PBEsol+DMFT run on 3R-molybdenum disulfide, ε_biax = -1.6% in the (0001) plane finished: largest lasting moment of a d shell in the paramagnet = 0.000 μB, largest instantaneous moment of a d shell = 1.723 μB
r2SCAN run on SSc₃Se₂ in #63 finished: formation energy = -1.91 eV per atom
LDA run on Al₂Co₃Mo₃ in #155, pressure: 4 GPa finished: density of states within about 0.2 eV of the Fermi level = 0.872 states/eV per atom
DD-PBE0 run on FrO₄Rb₂Ta in #121, ε_biax = -2% in the (001) plane finished: calculated smallest direct gap = 6.604 eV
PET-OMat-S (machine-learned potential) run on MgMoN₂ in #194, +2% [0001] uniaxial strain, lateral dimensions fixed finished: energy relative to the unstrained cell = 5.441 meV/atom, uniaxial stress, positive in tension = 8.911 GPa
PET-MAD-S 1.6 (machine-learned potential) run on Al₆CuTa in #123 (remark: without LO-TO splitting) finished: highest zone-center phonon = 359 cm⁻¹
HSE06 run on zinc-blende CdTe in F-43m, +0.75% shear strain between [110] and [001] finished: calculated band gap = 1.50 eV; vs experimental value: unstrained CdTe (F-43m): band gap = 1.45 eV (bulk)
r2SCAN run on Be2Cd2SeTe3 in Fmm2 (remark: without LO-TO splitting) finished: highest zone-center phonon = 454 cm⁻¹
HLE16 run on Cs2SrCl4 in I4/mmm finished: mean electronic relative permittivity = 2.043, long-wavelength refractive index (mean over directions) = 1.429, birefringence (extraordinary less ordinary index) = 0.015
r2SCAN run on Mo₂Nb₂Ti in #139 finished: density of states within about 0.2 eV of the Fermi level = 1.212 states/eV per atom, Drude plasma energy (mean over directions) = 6.029 eV, Drude plasma energy (in the basal plane) = 6.635 eV, Drude plasma energy (along c) = 4.582 eV, resistivity times mean free path, ρλ (mean over directions) = 6.341 10⁻¹⁶ Ω m², resistivity times mean free path, ρλ (in the basal plane) = 5.376 10⁻¹⁶ Ω m²
HSE06 run on PtPbBiO6 in P312, +2.4% biaxial strain in the (0001) plane, other dimensions held finished: lowest optical phonon at the zone centre (negative if imaginary) = 77.72 cm⁻¹
PBEsol run on FeGaRh₂ in #123 finished: density of states within about 0.4 eV of the Fermi level = 0.752 states/eV per atom, spin polarisation near the Fermi level = -62.50 %, highest zone-centre vibration of the computed cell = 262.8 cm⁻¹, largest spin moment on one atom = 3.159 μB
r²SCAN+D3(BJ) run on copper(I) dicyanamide in #63 (remark: doubtful) finished: formation energy = 0.27 eV per atom
r2SCAN run on C₃Nb₃Ta₂Ti in #146 finished: volume = 13.8 Å³ per atom
HSE06 run on Ru₃Sb₂Ti₂ in #160 finished: lowest optical phonon at the zone centre (negative if imaginary) = 124.6 cm⁻¹
r²SCAN+SOC run on B₈Lu₃Sc in #191, ε_biax = -1% in the (11-20) plane finished: density of states within about 0.4 eV of the Fermi level = 0.259 states/eV per atom, energy relative to the unstrained cell = 3.331 meV/atom, mean in-plane stress, positive in tension = -5.002 GPa
PBEsol run on In3P2Sb in I-4m2 finished: volume = 28.3 Å³ per atom
PBE0 run on Sc2In2AlN5 in R-3m finished: calculated band gap = 3.36 eV
r²SCAN+D3(BJ)-ATM run on Cd3ZnSeTe3 in R3m finished: volume = 31.4 Å³ per atom
r2SCAN run on InLi₂Na₃O₄ in #5 finished: mean electronic relative permittivity = 3.154, long-wavelength refractive index (mean over directions) = 1.776
HSE03 run on SnGeSi6 in P-42m finished: calculated smallest direct gap = 0.540 eV
r2SCAN run on AlAs₄BGaIn in #82 (remark: without LO-TO splitting) finished: highest zone-center phonon = 549 cm⁻¹
LDA run on SnSi5 in C2/m (remark: doubtful: it includes the strain energy of another functional's geometry) finished: formation energy = 0.07 eV per atom
optB86b-vdW run on Zr3Mg in Pmmm, on the lattice of Zr3Zn finished: density of states within about 0.2 eV of the Fermi level = 0.969 states/eV per atom